Calculated properties

PET-OMat-S (machine-learned potential) predicts that SrIn$_{2}$Si$_{2}$ (P4mm) has an E$_{form}$ of 0.0 eV/atom.